Computed values

LDA predicts that trigonal Na2PtC6N6 (P-31m) (remark: doubtful: it includes the strain energy of another functional's geometry) has a formation energy of 0.1 eV per atom.
r²SCAN+D4 gives orthorhombic In4GaAsSb4 (Imm2) a formation energy of -0.2 eV per atom.